HSE gives the (0 0 1) face of strontium platinum hydride SrPtH$_4$ in Immm, no. 71 (film thickness 7.0 Å) an electron affinity of 3.75 eV.
r²SCAN predicts that a sulfur atom occupying an oxygen lattice site (S$_{O}$) (4-fold site) in strontium nickel vanadium oxide SrNi$_2$V$_2$O$_8$ in R$\bar{3}$, no. 148 (site fraction 1/32) has a unit-cell edge length a of 4.977 angstrom, a c lattice constant of 22.19 angstrom, an average nearest-neighbor distance at the doped site of 2.107 angstrom and an atomic volume change ΔΩ/Ω$_0$ of 3.268 %.
LDA gives the vanadium telluride VTe$_2$ in R3m, no. 160 a D(E) averaged from about 0.2 eV below to about 0.2 eV above E$_F$ of 0.823 states/eV per atom, a ⟨v$_F$⟩ of 2.008 10⁵ m/s, a spin polarization near the Fermi level of -19.40 % and a largest on-site spin moment of 0.539 μB.
GGA-PBEsol gives a neutral missing indium atom (v$_{In}$) (site 5 of 5) in intermetallic Ca$_3$MgIn$_{12}$ in P4/mmm, no. 123 (relative to the pure elements, supercell of 32 atoms) a formation enthalpy of 0.71 eV.
GGA-PBEsol predicts that ClCuI in P$\bar{1}$, no. 2 has a D(E) averaged from about 0.2 eV below to about 0.2 eV above E$_F$ of 0.542 states/eV per atom.
r2SCAN+D3(BJ)-ATM+SOC predicts that ordered Hf$_{0.5}$Zr$_{0.5}$Se$_5$ in Amm2, no. 38 has a mixing energy relative to ZrSe$_5$ and HfSe$_5$ in the Cmcm structure of 0.070 meV/atom.
LDA gives N$_2$OZr$_6$(0 0 1) surface in Pnnm, no. 58 (film thickness 14.6 Å) a D(E) averaged from about 0.2 eV below to about 0.2 eV above E$_F$ of 0.677 states/eV per atom.
PET-MAD-S 1.6 (machine-learned potential) predicts that Ti8MoWRh6 in I4/mmm has a bulk modulus of 163 GPa.
HSE predicts that a film, in (001) orientation, of intermetallic Fe$_3$Co$_4$ (approximately 10 Å thick, {100} in cubic notation, with manganese replacing the outermost cobalt) has a D(E) averaged from about 0.2 eV below to about 0.2 eV above E$_F$ of 0.234 states/eV per atom, a spin polarization near the Fermi level of -5.23 % and a largest on-site spin moment of 4.012 μB.
vdW-DF2 predicts that the (0 0 1) face of titanium germanide TiGe in Cmcm, no. 63 (film thickness 16.5 Å) (remark: doubtful: it includes the strain energy of another functional's geometry) has a surface energy of 0.95 J/m2.
r²SCAN gives Ca$_3$O$_{12}$SbTi$_5$ in Cm, no. 8 (intermediate pair configuration) a D(E) averaged from about 0.4 eV below to about 0.4 eV above E$_F$ of 0.364 states/eV per atom and a defect pairing energy (negative when pairing is favourable) of 0.347 eV.
PET-MAD-S 1.6 (machine-learned potential) predicts that AsH$_3$K$_3$Na$_3$P$_2$ in R3, no. 146 has a transverse elastic wave velocity in the polycrystal of 2.358 km s⁻¹ and a θ$_D$^el of 274.0 K.
GGA-PBEsol predicts that intermetallic FeCo$_4$Pt in P6/mmm, no. 191 has a transverse elastic wave velocity in the polycrystal of 2.775 km s⁻¹ and a θ$_D$^el of 410.2 K.
WC predicts that the barium zirconium tantalum oxide Ba$_2$ZrTaO$_6$ in Fm$\bar{3}$m, no. 225 has a D(E) averaged from about 0.4 eV below to about 0.4 eV above E$_F$ of 0.197 states/eV per atom.
r²SCAN gives intermetallic SrAuIn in Pnma, no. 62 an enthalpy of formation of -0.75 eV/atom.
r²SCAN gives the (110) surface of TaO2 in I41/a (10.2 Å film) a D(E) averaged from about 0.2 eV below to about 0.2 eV above E$_F$ of 0.225 states/eV per atom.